Computed values

According to PBE0-D3(BJ), the gas-phase reaction Al(SiMe3)3 → Al(SiMe3)2 + SiMe3 has an Al-Si bond length to the leaving ligand in the reactant of 2.473 Å, a total Wiberg-Mayer bond order to the dissociating ligand of 0.93, a relaxed force constant of the cleaved bond, before cleavage of 120 N/m, a QTAIM charge of the leaving ligand in the reactant of -0.61 e and a vertical electronic dissociation energy (unrelaxed fragments) of 273 kJ/mol. At the PBE0-D3(BJ) level, the gas-phase reaction Al(SiH3)3 → Al(SiH3)2 + SiH3 shows an Al-Si bond length to the leaving ligand in the reactant of 2.458 Å, a total Wiberg-Mayer bond order to the dissociating ligand of 0.97, a relaxed force constant of the cleaved bond, before cleavage of 126 N/m, a QTAIM charge of the leaving ligand in the reactant of -0.63 e and a vertical electronic dissociation energy (unrelaxed fragments) of 282 kJ/mol.